Computed values

According to PET-OMat-S (machine-learned potential), Nb2W3TiC6 [P4mm, #99] (remark: without LO-TO splitting) has a top optical phonon of 686 cm-1.